First-principles data

Pb-doped CaTiO3 perovskite (1 Pb replacing Ca per 8 f.u.) (at zero stress, in Pm) was studied in r2SCAN+rVV10 (remark: not checked against measurements), where its effective coordination number of Pb equals 8.9, its largest deviation of Pb from its ideal lattice site equals 0.08 Å, its ⟨Ti–X⟩ bond length equals 1.953 Å, its shortest Ti–X bond (X = any bonded atom) equals 1.899 Å, its effective coordination number of Ti equals 5.9 and its largest deviation of Ti from its ideal lattice site equals 0.08 Å.